With DFT-r2SCAN, we obtain for Y5GeSi2 (I4/mcm) a formation energy of -0.77 eV per atom.

With DFT-r2SCAN, we obtain for MgZrCuAg intermetallic (F-43m) a formation energy of -0.13 eV per atom.

With DFT-r2SCAN, we obtain for SrMgZn intermetallic (P2_1/c) a formation energy of -0.15 eV per atom.

With DFT-r2SCAN, we obtain for Pd5AuSn3 intermetallic (P6_3/mcm) a formation energy of -0.44 eV per atom.

Calculations on Tl2HgGeCl6 (P-1) with r2SCAN+rVV10 yield a formation energy of -1.01 eV per atom.

Calculations on C28H18Cl6 (P-1) with r2SCAN+rVV10 yield a formation energy of -0.03 eV per atom.

With r2SCAN+rVV10, we obtain for C14H13AgBF4N5 (P-1) a formation energy of -0.37 eV per atom.

Calculations on half-Heusler DyNiBi with DFT-r2SCAN yield a formation energy of -0.78 eV per atom.

With r2SCAN+rVV10, we obtain for C17H19N (P-1) a formation energy of -0.05 eV per atom.

Calculations on the scandium nickel germanide Sc3Ni6Ge2 (Im-3m) with DFT-r2SCAN yield a formation energy of -0.60 eV per atom.

Calculations on the strontium calcium silver germanide SrCa2Ag2Ge2 (R-3m) with DFT-r2SCAN yield a formation energy of -0.52 eV per atom.

With r2SCAN+rVV10, we obtain for the barium erbium neptunium sulfide Ba2ErNpS6 (P2_1/c) a formation energy of -2.17 eV per atom.

Calculations on matlockite-type PmOCl with DFT-r2SCAN yield a formation energy of -3.41 eV per atom.

With DFT-r2SCAN, we obtain for MgMn2Ni9 intermetallic (P4/mmm) a formation energy of -0.14 eV per atom.

With DFT-r2SCAN, we obtain for La2Rh3Sn5 (Ibam) a formation energy of -0.79 eV per atom.

Calculations on CsK3ZnBi2 intermetallic (P6_3/mmc) with r2SCAN+rVV10 yield a formation energy of -0.49 eV per atom.

With DFT-r2SCAN, we obtain for the calcium aluminum nitride Ca4Al2N (I4_1/amd) a formation energy of -0.57 eV per atom.

With DFT-r2SCAN, we obtain for the calcium thorium nitride CaTh3N4 (Pm-3m) a formation energy of -1.67 eV per atom.

Calculations on Tl3Fe2Br8 (P1) with r2SCAN+U+rVV10 yield a formation energy of -0.80 eV per atom.

Calculations on CaIr2P (I41/amd) with DFT-r2SCAN yield a formation energy of -0.88 eV per atom.

With r2SCAN+rVV10, we obtain for Cr2Se3 (dichromium triselenide) (R-3m) a formation energy of -0.77 eV per atom. Experiment gives Cr2Se3 (γ) a formation enthalpy of -246.7 kJ/mol (298 K).

Calculations on the magnesium ruthenium aluminum boride Mg2Ru5AlB2 (P4/mbm) with DFT-r2SCAN yield a formation energy of -0.29 eV per atom.

Calculations on the thallium copper rhodium bromide Tl2CuRhBr6 (Fm-3m) with r2SCAN+rVV10 yield a formation energy of -0.64 eV per atom.

Calculations on the zinc beryllium chloride ZnBe2Cl6 (C2/c) with DFT-r2SCAN yield a formation energy of -1.54 eV per atom.

Calculations on K2FeIO6 (Fm-3m) with DFT-r2SCAN yield a formation energy of -1.20 eV per atom.

With DFT-r2SCAN, we obtain for the cesium sodium silver fluoride Cs3Na2AgF9 (P-3m1) a formation energy of -2.37 eV per atom.

With DFT-r2SCAN, we obtain for the yttrium palladium gold silicide Y2Pd3AuSi4 (P-4m2) a formation energy of -0.89 eV per atom.

Calculations on SrZrF6 (strontium hexafluorozirconate) (R-3m) with DFT-r2SCAN yield a formation energy of -4.07 eV per atom.

With DFT-r2SCAN, we obtain for ZrTiPdCu intermetallic (P4mm) a formation energy of -0.36 eV per atom.

With DFT-r2SCAN, we obtain for the calcium zinc germanide Ca3Zn2Ge2 (C2/m) a formation energy of -0.54 eV per atom.

Calculations on BaZrBi2 (R-3m) with r2SCAN+rVV10 yield a formation energy of -0.79 eV per atom.

Calculations on Y2Ag2Zn (P4/mbm) with DFT-r2SCAN yield a formation energy of -0.24 eV per atom.